First-principles data

gaseous PdOBr (name: bromooxopalladium) was studied in binary-encounter-Bethe (BEB) theory on G0W0 levels//ωB97X-D3(BJ) (remark: not checked against measurements), where its total electron-impact ionization cross section at 100 eV equals 10.9 Å², its total electron-impact ionization cross section at 200 eV equals 8.91 Å², its total electron-impact ionization cross section at 500 eV equals 5.39 Å² and its total electron-impact ionization cross section at 1000 eV equals 3.31 Å².
Within binary-encounter-Bethe (BEB) theory on G0W0 levels//ωB97X-D3(BJ), gaseous ZrCl3I (name: trichloroiodozirconium) (remark: not checked against measurements) is found to have a total electron-impact ionization cross section at 100 eV of 18.3 Å², a total electron-impact ionization cross section at 200 eV of 13.9 Å², a total electron-impact ionization cross section at 500 eV of 7.87 Å² and a total electron-impact ionization cross section at 1000 eV of 4.70 Å².
gaseous N2H2 (name: diazene) was studied in binary-encounter-Bethe (BEB) theory on G0W0 levels//ωB97X-D3(BJ) (remark: not checked against measurements), where its total electron-impact ionization cross section at 100 eV equals 4.28 Å², its total electron-impact ionization cross section at 200 eV equals 3.55 Å², its total electron-impact ionization cross section at 500 eV equals 2.16 Å² and its total electron-impact ionization cross section at 1000 eV equals 1.32 Å².
gaseous SiOBr2 (name: dibromooxosilicon) was studied in binary-encounter-Bethe (BEB) theory on G0W0 levels//ωB97X-D3(BJ) (remark: not checked against measurements), where its total electron-impact ionization cross section at 100 eV equals 11.6 Å², its total electron-impact ionization cross section at 200 eV equals 8.97 Å², its total electron-impact ionization cross section at 500 eV equals 5.16 Å² and its total electron-impact ionization cross section at 1000 eV equals 3.10 Å².
Within binary-encounter-Bethe (BEB) theory on G0W0 levels//ωB97X-D3(BJ), gaseous MoCl5(OH) (name: pentachloro(hydroxo)molybdenum) (remark: not checked against measurements) is found to have a total electron-impact ionization cross section at 100 eV of 23.3 Å², a total electron-impact ionization cross section at 200 eV of 18.2 Å², a total electron-impact ionization cross section at 500 eV of 10.5 Å² and a total electron-impact ionization cross section at 1000 eV of 6.35 Å².
gaseous PGMEA (name: 1-methoxy-2-propyl acetate) was studied in binary-encounter-Bethe (BEB) theory on G0W0 levels//ωB97X-D3(BJ) (remark: not checked against measurements), where its total electron-impact ionization cross section at 100 eV equals 20.4 Å², its total electron-impact ionization cross section at 200 eV equals 16.8 Å², its total electron-impact ionization cross section at 500 eV equals 10.1 Å² and its total electron-impact ionization cross section at 1000 eV equals 6.20 Å².
Within binary-encounter-Bethe (BEB) theory on G0W0 levels//ωB97X-D3(BJ), gaseous MnO(OH)2 (name: dihydroxooxomanganese) (remark: not checked against measurements) is found to have a total electron-impact ionization cross section at 100 eV of 9.11 Å², a total electron-impact ionization cross section at 200 eV of 8.09 Å², a total electron-impact ionization cross section at 500 eV of 5.24 Å² and a total electron-impact ionization cross section at 1000 eV of 3.32 Å².
gaseous BiOF (name: fluorooxobismuth) was studied in binary-encounter-Bethe (BEB) theory on G0W0 levels//ωB97X-D3(BJ) (remark: not checked against measurements), where its total electron-impact ionization cross section at 100 eV equals 7.20 Å², its total electron-impact ionization cross section at 200 eV equals 5.98 Å², its total electron-impact ionization cross section at 500 eV equals 3.66 Å² and its total electron-impact ionization cross section at 1000 eV equals 2.25 Å².
gaseous SnCl4(OH2) (name: aquatetrachlorotin) was studied in binary-encounter-Bethe (BEB) theory on G0W0 levels//ωB97X-D3(BJ) (remark: not checked against measurements), where its total electron-impact ionization cross section at 100 eV equals 18.5 Å², its total electron-impact ionization cross section at 200 eV equals 14.3 Å², its total electron-impact ionization cross section at 500 eV equals 8.20 Å² and its total electron-impact ionization cross section at 1000 eV equals 4.92 Å².
Within binary-encounter-Bethe (BEB) theory on G0W0 levels//ωB97X-D3(BJ), gaseous SiH2ClI (name: chloroiodosilane) (remark: not checked against measurements) is found to have a total electron-impact ionization cross section at 100 eV of 11.6 Å², a total electron-impact ionization cross section at 200 eV of 8.59 Å², a total electron-impact ionization cross section at 500 eV of 4.75 Å² and a total electron-impact ionization cross section at 1000 eV of 2.81 Å².
gaseous SiBr4 (name: silicon tetrabromide) was studied in binary-encounter-Bethe (BEB) theory on G0W0 levels//ωB97X-D3(BJ) (remark: not checked against measurements), where its total electron-impact ionization cross section at 100 eV equals 17.9 Å², its total electron-impact ionization cross section at 200 eV equals 13.3 Å², its total electron-impact ionization cross section at 500 eV equals 7.41 Å² and its total electron-impact ionization cross section at 1000 eV equals 4.39 Å².
Within binary-encounter-Bethe (BEB) theory on Hartree-Fock orbitals with an ωB97M-V threshold, gaseous TiCl4(thf) (name: tetrachloro(tetrahydrofuran)titanium) (remark: not checked against measurements) is found to have a total electron-impact ionization cross section at 100 eV of 25.1 Å², a total electron-impact ionization cross section at 200 eV of 20.1 Å², a total electron-impact ionization cross section at 500 eV of 11.8 Å² and a total electron-impact ionization cross section at 1000 eV of 7.17 Å².
gaseous CoClBr (name: bromochlorocobalt) was studied in binary-encounter-Bethe (BEB) theory on G0W0 levels//ωB97X-D3(BJ) (remark: not checked against measurements), where its total electron-impact ionization cross section at 100 eV equals 10.2 Å², its total electron-impact ionization cross section at 200 eV equals 8.30 Å², its total electron-impact ionization cross section at 500 eV equals 5.09 Å² and its total electron-impact ionization cross section at 1000 eV equals 3.16 Å².
Within binary-encounter-Bethe (BEB) theory on G0W0 levels//ωB97X-D3(BJ), gaseous PH2(OMe) (name: methoxyphosphine) (remark: not checked against measurements) is found to have a total electron-impact ionization cross section at 100 eV of 8.70 Å², a total electron-impact ionization cross section at 200 eV of 6.89 Å², a total electron-impact ionization cross section at 500 eV of 4.03 Å² and a total electron-impact ionization cross section at 1000 eV of 2.44 Å².
Within binary-encounter-Bethe (BEB) theory on Hartree-Fock orbitals with an ωB97M-V threshold, gaseous SbCl2(OiPr) (name: dichloro(isopropoxo)antimony) (remark: not checked against measurements) is found to have a total electron-impact ionization cross section at 100 eV of 18.5 Å², a total electron-impact ionization cross section at 200 eV of 14.6 Å², a total electron-impact ionization cross section at 500 eV of 8.49 Å² and a total electron-impact ionization cross section at 1000 eV of 5.13 Å².
gaseous CrOCl2 (name: dichlorooxochromium) was studied in binary-encounter-Bethe (BEB) theory on G0W0 levels//ωB97X-D3(BJ) (remark: not checked against measurements), where its total electron-impact ionization cross section at 100 eV equals 11.0 Å², its total electron-impact ionization cross section at 200 eV equals 9.05 Å², its total electron-impact ionization cross section at 500 eV equals 5.50 Å² and its total electron-impact ionization cross section at 1000 eV equals 3.38 Å².
gaseous GeFCl (name: chlorofluorogermylene) was studied in binary-encounter-Bethe (BEB) theory on G0W0 levels//ωB97X-D3(BJ) (remark: not checked against measurements), where its total electron-impact ionization cross section at 100 eV equals 7.49 Å², its total electron-impact ionization cross section at 200 eV equals 5.99 Å², its total electron-impact ionization cross section at 500 eV equals 3.55 Å² and its total electron-impact ionization cross section at 1000 eV equals 2.16 Å².
gaseous InHCl2 (name: dichlorohydridoindium) was studied in binary-encounter-Bethe (BEB) theory on G0W0 levels//ωB97X-D3(BJ) (remark: not checked against measurements), where its total electron-impact ionization cross section at 100 eV equals 10.9 Å², its total electron-impact ionization cross section at 200 eV equals 8.68 Å², its total electron-impact ionization cross section at 500 eV equals 5.18 Å² and its total electron-impact ionization cross section at 1000 eV equals 3.17 Å².
Within binary-encounter-Bethe (BEB) theory on G0W0 levels//ωB97X-D3(BJ), gaseous n-C4F9 (name: nonafluorobutyl radical) (remark: not checked against measurements) is found to have a total electron-impact ionization cross section at 100 eV of 15.9 Å², a total electron-impact ionization cross section at 200 eV of 14.9 Å², a total electron-impact ionization cross section at 500 eV of 9.98 Å² and a total electron-impact ionization cross section at 1000 eV of 6.40 Å².
gaseous SiH3(NCO) (name: (isocyanato)silane) was studied in binary-encounter-Bethe (BEB) theory on G0W0 levels//ωB97X-D3(BJ) (remark: not checked against measurements), where its total electron-impact ionization cross section at 100 eV equals 8.50 Å², its total electron-impact ionization cross section at 200 eV equals 6.88 Å², its total electron-impact ionization cross section at 500 eV equals 4.10 Å² and its total electron-impact ionization cross section at 1000 eV equals 2.50 Å².
Within binary-encounter-Bethe (BEB) theory on G0W0 levels//ωB97X-D3(BJ), gaseous HfF4(thf) (name: tetrafluoro(tetrahydrofuran)hafnium) (remark: not checked against measurements) is found to have a total electron-impact ionization cross section at 100 eV of 19.8 Å², a total electron-impact ionization cross section at 200 eV of 17.2 Å², a total electron-impact ionization cross section at 500 eV of 10.8 Å² and a total electron-impact ionization cross section at 1000 eV of 6.75 Å².
Within binary-encounter-Bethe (BEB) theory on G0W0 levels//ωB97X-D3(BJ), gaseous SiHMe3 (name: trimethylsilane) (remark: not checked against measurements) is found to have a total electron-impact ionization cross section at 100 eV of 12.9 Å², a total electron-impact ionization cross section at 200 eV of 9.92 Å², a total electron-impact ionization cross section at 500 eV of 5.66 Å² and a total electron-impact ionization cross section at 1000 eV of 3.39 Å².
Within binary-encounter-Bethe (BEB) theory on G0W0 levels//ωB97X-D3(BJ), gaseous NbEtF4 (name: ethyltetrafluoroniobium) (remark: not checked against measurements) is found to have a total electron-impact ionization cross section at 100 eV of 14.2 Å², a total electron-impact ionization cross section at 200 eV of 12.4 Å², a total electron-impact ionization cross section at 500 eV of 7.91 Å² and a total electron-impact ionization cross section at 1000 eV of 4.96 Å².